First-principles data

bimolecular oxidative-addition reaction between RhCl3(g) and H2(g) producing RhH2Cl3(g)
functional: ωB97M-V//ωB97X-D3(BJ)
remark: this method missed its lab check on transition metals' reaction enthalpies; a ground state's spin is unsure; a species has a lower, rearranged form; the bond is only partly broken in the product
reaction enthalpy at 298 K: -4.8 kJ/mol
Gibbs energy of reaction at 100 °C and 1 bar: 35.1 kJ/mol
Gibbs energy of reaction at 200 °C and 1 bar: 45.8 kJ/mol
Gibbs energy of reaction at 300 °C and 1 bar: 56.5 kJ/mol
Gibbs energy of reaction at 400 °C and 1 bar: 67.2 kJ/mol

the gas-phase reaction Rh(thd)3 + NH3 → Rh(NH2)(thd)2 + Hthd, thd: 2,2,6,6-tetramethyl-3,5-heptanedionato
functional: ωB97M(2)//PBE0-D3(BJ)
remark: not checked against measurements
reaction enthalpy at 298 K: 171.7 kJ/mol

gas-phase reaction Hf(CH3)2Cp2 + Si(OH)(NH2)3 → Hf(OSi(NH2)3)(CH3)2Cp + CpH, second reactant: a molecular model of a silanol on nitride; surface modeled: silicon nitride
functional: ωB97M-V//ωB97X-D3(BJ)
remark: not checked against measurements
reaction enthalpy at 298 K: -4.4 kJ/mol
Gibbs energy of reaction at 100 °C and 1 bar: -10.9 kJ/mol
Gibbs energy of reaction at 200 °C and 1 bar: -11.3 kJ/mol
Gibbs energy of reaction at 300 °C and 1 bar: -11.4 kJ/mol
Gibbs energy of reaction at 400 °C and 1 bar: -11.3 kJ/mol

gas-phase reaction Al(CH2CHCH2)(C2H5)2 → Al(CH2CHCH2)(C2H5) + C2H5
functional: ωB97M-V//PBE0-D3(BJ)
remark: not checked against measurements
reaction enthalpy at 298 K: 317.8 kJ/mol

gas-phase reaction AsH2(NEt2) → AsH + HNEt2
functional: ωB97M-V//PBE0-D3(BJ)
remark: not checked against measurements
reaction enthalpy at 298 K: 115.3 kJ/mol
Gibbs energy of reaction at 298 K and 1 bar: 70 kJ/mol
Gibbs energy of reaction at 500 K and 1 bar: 39 kJ/mol
Gibbs energy of reaction at 700 K and 1 bar: 8 kJ/mol

the gas-phase reaction Al(CH3CH(CH2)CH3)2(Me-amd) → Al(CH3CH(CH2)CH2)(Me-amd) + CH3CH(CH3)CH3, Me-amd: N,N'-dimethylacetamidinate
functional: RPBE//PBE0-D3(BJ)
remark: not checked against measurements
reaction enthalpy at 298 K: 41.8 kJ/mol

exchange reaction MoOF$_4$(g) + AlI$_3$(g) → MoOF$_3$I(g) + AlFI$_2$(g)
functional: r2SCAN-D4//ωB97X-D3(BJ)
remark: not checked against measurements
reaction enthalpy at 298 K: -9.8 kJ/mol

gas-phase reaction CHCOH → CHCO + H
functional: RPBE//PBE0-D3(BJ)
reaction enthalpy at 298 K: 249.0 kJ/mol

gas-phase reaction WCp2H2 + HF → WCp2HF + H2
functional: CCSD(T)//PBE0-D3(BJ)
reaction enthalpy at 298 K: -9.2 kJ/mol

gas-phase abstraction Ni(EtCp)2 + H → Ni(cyclo[C(CHCH3)CHCHCHCH])(EtCp) + H2
functional: PBE0-D3(BJ)//ωB97X-D3(BJ)
remark: the same calculation in ωB97M-V missed its lab check on transition metals' reaction enthalpies
reaction enthalpy at 298 K: -82.2 kJ/mol

gas-phase conversion of WOCl$_4$ to WO(SiH$_3$)Cl$_3$ via silylation by SiH$_4$ with release of HCl
functional: CCSD(T)//ωB97X-D3(BJ)
remark: not checked against measurements
reaction enthalpy at 298 K: 64.4 kJ/mol

the gas-phase protolysis Ni(CH2CHCH2)Cp + CH3OH → Ni(CH2CHCH2)(CH3O) + CpH
functional: CCSD(T)//ωB97X-D3(BJ)
remark: the same calculation in ωB97M-V missed its lab check on transition metals' reaction enthalpies; a large T1 diagnostic
reaction enthalpy at 298 K: 150.8 kJ/mol

the gas-phase reaction Al(CH2CHCH2)(N(CH3)2)2 → Al(N(CH3)2) + CH3N(CH3)CH2CHCH2
functional: rev-vdW-DF2//PBE0-D3(BJ)
remark: not checked against measurements
reaction enthalpy at 298 K: 194.2 kJ/mol

the gas-phase insertion RhCl(CO)2 + SiH2 → Rh(SiH2Cl)(CO)2
functional: PW6B95-D3(BJ)//ωB97X-D3(BJ)
remark: the same calculation in ωB97M-V missed its lab check on transition metals' reaction enthalpies; the bond is only partly broken in the product
reaction enthalpy at 298 K: -310.0 kJ/mol

insertion channel of the gas-phase SiH$_2$ + Nb(CH$_3$)$_3$Cl$_2$ reaction leading to Nb(SiH$_2$Cl)(CH$_3$)$_3$Cl
functional: PW6B95-D3(BJ)//ωB97X-D3(BJ)
remark: the same calculation in ωB97M-V missed its lab check on transition metals' reaction enthalpies; the bond is only partly broken in the product
reaction enthalpy at 298 K: -180.5 kJ/mol

gas-phase reaction Al(CH3CH(CH2)CH3)2Cl → AlCl + CH3CH(CH3)CH2CH2CH(CH3)CH3
functional: optB88-vdW//PBE0-D3(BJ)
remark: not checked against measurements
reaction enthalpy at 298 K: 82.2 kJ/mol